DFT results

- TiTa2Si6 [Cmcm, no. 63]: r2SCAN+rVV10 shear modulus 93 GPa, Young's modulus 233 GPa
- Na2Ba4C12H7 [P-3m1, no. 164], (0001) slab: r2SCAN+rVV10 surface energy 0.31 J/m²
- Rb2NaLiCa4I12 [C2/m, no. 12]: r2SCAN (remark: with most of the surface rearranged) share of the equilibrium shape on its main form of face 80 %, elongation of the equilibrium shape 1.04
- Fe2Co3Ga [P-3m1]: r2SCAN density 8.67 g/cm³, cohesive energy 4.64 eV/atom, states at Fermi level 0.189 per eV per atom
- Pt9Au5GeB2 [P31m, no. 157], (0001) slab, slab: large: learned potential, on a structure that it relaxed and DFT didn't adsorption energy of C by a learned potential, on a structure that it relaxed and DFT didn't 3.84 eV, adsorption energy of CH3 by a learned potential, on a structure that it relaxed and DFT didn't 0.90 eV, adsorption energy of C less that of CH3 by a learned potential, on a structure that it relaxed and DFT didn't 2.94 eV
- BaNiP2O7 (barium nickel pyrophosphate) [P21/c, no. 14]: r2SCAN+U (remark: the magnetic order is undecided) net moment 0.00 μB per atom
- HoErTaB6 [P-6m2, no. 187], (11-21) slab: r2SCAN+rVV10 surface energy 2.73 J/m²
- Mn4GeAs [P4mm, no. 99], (001) slab: r2SCAN surface energy 0.89 J/m²
- Al7Ge9Te8 [R3m, no. 160]: optB86b-vdW energy of formation -0.22 eV per atom
- Ta4Si3N8 [P63/mmc, no. 194]: r2SCAN volume 9.5 Å³ per atom
- Er8Os5Cu3 [Pm-3m, no. 221], neutral missing Os atom (v_Os): r2SCAN (remark: 4f moments left out) change of the net moment by a vacancy 0.00 μB
- Hf3WMo(PO4)6 [R3, no. 146]: r2SCAN+U largest atomic moment 1.70 μB, magnetisation 0.00 T, lead of parallel spins over the best other order -30 meV per magnetic atom